Q: What does r2SCAN+rVV10 give for supported Ti_6 on the bare CoSi₂(111) surface terminated by the Si-Co-Si trilayer (lowest-energy non-flat-lying structure) (remark: the heaped form may be barely stable, or a saddle)?
A: The r_min(Ti-Ti) within the cluster is 2.65 Å, the min. distance to a surface cobalt atom is 2.37 Å, the net Bader charge of the cluster is 4.49 e, the m_s of the cluster (Hirshfeld, net) is 6.6 μB and the metal–support adhesion energy of the whole cluster, with the free cluster held in its adsorbed shape (positive if bound) is 19.53 eV.